| Crystal | Symmetry | Functional | Remark | Formation energy from the elements [eV atom⁻¹] | measured |
|---|---|---|---|---|---|
| ZrMoS4 | C2/m | r²SCAN+rVV10 | doubtful: it includes the strain energy of another functional's geometry | -1.2 | - |
| AuAgIr4Y6 | I4/mmm | HSE06 hybrid DFT | - | -0.8 | - |
| MoSrO4 | I4_1/amd | r²SCAN+rVV10 | - | -2.8 | MoSrO4 (I41/a): formation enthalpy -370 kcal/mol, or -2.67 eV/atom (298 K) |
| Ca3Fe2PbO9 | P-3m1 | r2SCAN meta-GGA | - | -2.0 | - |
| Bi2Au2Ba | P2_1/m | r²SCAN-L | doubtful: it includes the strain energy of another functional's geometry | -0.5 | - |
| Au2BaGe | P6_3/mmc | GGA-PBEsol | - | -0.5 | - |
| MoMnIr6 | P-6m2 | HSE06 hybrid DFT | not the ground state | -0.3 | - |
| Au2Ru3Sc6 | Immm | PET-OMat-S (machine-learned potential) | - | -0.6 | - |
| Cd3Ge5Se2Te6 | Cm | GGA-PBEsol | - | -0.2 | - |
| CoRuW2 | P4/mmm | GGA-PBEsol | - | 0.0 | - |
| GaAuSeTe | P-6m2 | r²SCAN+D3(BJ) | - | -0.1 | - |
| Sn5Ge3Si2 | Imm2 | GGA-PBEsol | - | 0.1 | - |